Computed values

PET-OMat-S (machine-learned potential) gives V2CoIn (Immm) a lowest optical phonon at the zone centre (negative if imaginary) of 121.8 cm⁻¹.
RPA@r2SCAN gives Cd2SiO4 (I4/mmm) (remark: doubtful: it includes the strain energy of another functional's geometry) a formation energy of -1.84 eV/atom.